When Ta on Ga's site in zinc-blende GaP (F-43m) (charge +2) is calculated with r²SCAN, the 4-atom average of the P net atomic charge (Bader) at 2.4 Å from the defect center is -0.93 e and the 12-atom average of the Ga net atomic charge (Bader) at 3.9 Å from the defect center is 0.80 e.